Computed values

According to HSE06 with r²SCAN's spin-orbit shift, BiTeCl on MoSi2N4 has a calculated bandgap of MoSi2N4 of 2.40 eV and a calculated bandgap of BiTeCl of 1.54 eV.
At the r²SCAN+rVV10 with HSE06 band edges level, ThSe2(001) (Pnma)/GaAs(111)B (F-43m) shows a valence band offset of ThSe2 with respect to GaAs of -0.711 eV and a conduction band offset of ThSe2 with respect to GaAs of -0.966 eV.
According to r²SCAN+rVV10, Au(111) (Fm-3m) on B4C(010) (Cm) has a minimum distance across the interface d_min of 2.08 Å and an interface dipole potential step ΔV of 0.738 eV.
At the r²SCAN+rVV10 with HSE06 band edges level, Fdd2 Y3Ge5(010) on P21/c TaON(100) (remark: this method failed a lab check: a barrier's change between two metals on one substrate) shows a ΦBn of 0.351 eV and a ΦBp of 2.73 eV.
According to r²SCAN+rVV10 with HSE06 band edges, K3As(0001) (P6_3/mmc)/Ca2Si(100) (Pnma) has a valence band offset of K3As with respect to Ca2Si of -1.14 eV and a conduction band offset of K3As with respect to Ca2Si of -1.09 eV.
According to r²SCAN+rVV10, TaRu(101) (P4/mmm) on MgO(100) (Fm-3m) (remark: this method failed a lab check: work of separation) has a separation work of 1.80 J m-2.
According to r²SCAN+rVV10, As2Te3(100) (C2/m) on MoSe2(0001) (P6_3/mmc) has a separation work of 0.209 J m-2, a minimum distance across the interface d_min of 3.47 Å and an interface dipole potential step ΔV of -0.131 eV.
According to r²SCAN+rVV10 with HSE06 band edges, YN(100) (Fm-3m)/Sc2O3(100) (Ia-3) has a valence band offset of YN with respect to Sc2O3 of 2.61 eV and a conduction band offset of YN with respect to Sc2O3 of -2.01 eV.